Calculated properties

| formula | space group | case | method | remark | adsorption energy per H atom relative to ½ H2 (negative = bound, no ZPE) [eV] |
|---|---|---|---|---|---|
| Ir | Fm-3m | unsupported (100) film with a thickness of 1.16 nm, made, 6 layers of atoms, upper face decorated with ordered hydrogen adatoms at an areal density of 6.7 nm⁻² | RPBE on rescaled r2SCAN geometries | not checked against measurements | -0.52 |
| MoSi2 | I4/mmm | free-standing 1.81 nm thick (110) film, 8 atomic layers, with 5.6 H atoms/nm² adsorbed in an ordered layer on the top face | r²SCAN | not checked against measurements | -0.26 |
| Mo | Im-3m | free-standing 0.63 nm thick (100) film, 4 atomic layers, with 10.1 H atoms/nm² adsorbed in an ordered layer on the top face | PBEsol on rescaled r2SCAN geometries | not checked against measurements | -0.73 |
| NiSi2 | Fm-3m | unsupported (111) film with a thickness of 0.62 nm, made, 6 atomic planes, both surfaces ending in Si 0.78 Å above the adjacent Ni plane as cut, ordered H overlayer adsorbed on the upper surface at a coverage of 8 atoms nm⁻² | PBEsol on rescaled r2SCAN geometries | not checked against measurements | -0.18 |